Computed values

formula  space group  case  method  remark  result
an isolated pair of neutral Li and K atoms  -  lowest electronic state found, head-on collision, by centre-of-mass energy  scalar-relativistic ωB97M-V  not checked against measurements  r_min at 1000 eV 0.2437 Å; r_min at 3000 eV 0.1283 Å
diamond cubic Si  Fd-3m  Pt on Si's site next to interstitial Na, net spin 1 μB at charge +2 and 0 μB at charge +1  DD-r2SCAN  the spin is unsure; the pair isn't bound at some charges; such values missed their lab check  vertical emission energy for radiative capture of an electron by the defect in charge state +2 0.98 eV; vertical valence-band-to-defect transition energy, initial charge +2 0.17 eV
a-SiO₂ (4.1 OH/nm²)  -  reaction CH3O3S* + H2O → MeSO3H + OH* at a full inhibitor layer of methanesulfonic acid (bound by MeSO3H + OH* → CH3SO3* + H2O; 3.4 per nm²), 1.45 nm² supercell  optB88-vdW//r2SCAN+rVV10  r2SCAN+rVV10 missed its lab check on layers' densities and losses; one patch of a glass that a learned potential made; the slab has a lower form  transition-state energy relative to the adsorbed state 1.02 eV; TS energy relative to separated reactants 0.39 eV; energy of the adsorbed products relative to the separated reactants -0.27 eV; net reaction energy with reactants and products at infinite separation 0.57 eV; reaction energy between isolated reactants and isolated products, surface annealed 0.31 eV; product desorption energy 0.84 eV
one H2O molecule on free-standing graphene with a ten-atom hole (two fused rings) whose 8 rim atoms each carry one H  -  -  RPBE-D3(0) on r2SCAN+rVV10 geometries  r2SCAN+rVV10 missed its lab check on the few such cases measured  energy of physisorption (negative if energetically favourable) -0.330 eV
bare Rh(111)  -  Al atom (bonded to O and 2 C, and to 2 Rh of the surface) of intact adsorbed AlMe2(OiPr), coverage 1.01 per nm²  r2SCAN ΔSCF on r2SCAN+rVV10 geometries  its lab check passed, but had no case like this; partly dissociated, with a bond stretched by over 18%; its calibration, in a metal, may not carry over; at best metastable, as a reacted form is lower  Al 2p3/2 core-level binding energy (CLBE, Fermi-level reference, aligned to one measured peak) 72.79 eV
CdTe  No. 216  stretched along [110], otherwise unconstrained  r²SCAN  -  lateral strain ε_lat normal to the plane containing the load axis and [001] at 26.2% longitudinal tensile strain 1.3 %; lateral strain ε_lat normal to the plane containing the load axis and [001] at 27.5% longitudinal tensile strain 1.0 %
single W adatom on a 2-ML pseudomorphic Nb film on W(110)  -  -  r2SCAN+rVV10  this method missed its lab check on metal adatoms; the added element's arrangement is assumed  adsorption energy referenced to the isolated gas-phase atom (negative if bound) -5.308 eV
wurtzite GaN with Zn on 4.17% of the cation sites and O on 4.17% of the anion sites  -  σ = 0, single SQS configuration, Ga₄₆Zn₂N₄₆O₂  LDA  the same calculation in r2SCAN+rVV10 missed its lab check  in-plane optical dielectric constant (perpendicular to c) 5.63; extraordinary component of the high-frequency dielectric tensor, E ∥ c 5.80
Ru(PF₃)₄ on O-precovered Ru(0001) (7.5 O/nm²)  -  surface cell area 1.59 nm²  RPBE//rev-vdW-DF2  the same calculation in rev-vdW-DF2 missed its lab check on clean surfaces; an adsorbed state may be short-lived  formation energy w.r.t. Ru(s) + HF(g) + PH₃(g) + H₂(g) -3.65 eV; adsorption energy penalty vs. the clean surface (positive = weaker binding) 1.52 eV
polar orthorhombic HfO₂ whose cation sites are 6.25% Gd and 3.12% Si, with 1.56% of the O sites vacant to compensate  -  σ = 0, single SQS configuration, Hf₂₉Gd₂SiO₆₃  r²SCAN  not checked against measurements  a-axis lattice constant 5.261 Å; cell parameter b 5.056 Å; c-axis lattice parameter 5.087 Å
hydroxylated bixbyite In₂O₃(111) (3.4 bridging OH per nm²) with adsorbed ZrCl₄  -  intact molecule, surface coverage 0.56 nm^-2  RPBE-D3//r2SCAN+rVV10  not checked against measurements; at best metastable, as a reacted form is lower in r2SCAN+rVV10; a bond of the surface opens  adsorption energy E_ads (negative = exothermic) -2.07 eV
hydroxylated α-Al2O3(0001), with 15.3 bridging OH per nm²  -  band of the Al-O stretch of OH bonded to two Al (3 modes per cell) at the reacting site after the step O-H* + Hf(MeCp)2Me(OMe) → O-Hf(MeCp)2(OMe)* + CH4, 1.4 nm² cell  r2SCAN+rVV10  such values missed their lab check in r2SCAN+rVV10; the product may have lower forms  intensity-weighted band centre (harmonic) 720 cm^-1